First-principles data

TiWO5 (space group P21/c) by Meep, on r2SCAN with the gap of HSE06 => efficiency of a flat lens's zone at 532 nm 58 %
TaO2Br (tantalum dioxybromide) (space group Im-3) by r2SCAN => static permittivity 12.3
Cu2BeGeTe4 (space group I-4) by HSE06+D3 => volume 24.4 Å³ per atom
TiO2 (titanium dioxide) (space group Pmmn), carriers: both by PBEsol, with HSE06's band energies => electron mobility from full matrix elements, along the best axis 37 cm²/(V s), weighted electron mobility, the mobility times the density-of-states mass to the power 3/2 180 cm²/(V s), momentum relaxation time of electrons 17 fs, size of the Seebeck coefficient with 10¹⁸ electrons per cm³, by that model 630 μV/K, acoustic phonons' share of the electrons' resistance, to the nearest 5% 5 %, electrons' density-of-states mass on HSE06's bands 5.02 mₑ